With r²SCAN+rVV10, we obtain for Nb3Se4(10-10) on top of Sr3SnO(100) a work of separation per unit area of 1.50 J m-2, a shortest interatomic distance across the interface of 2.96 angstrom and a Φ(Nb3Se4) − Φ(Sr3SnO) of 2.04 eV.

With r²SCAN+rVV10, we obtain for Ti3Ge(110) on top of SiC(110) (F-43m) (remark: this method failed a lab check: work of separation) a work of separation per unit area of 3.49 J m-2.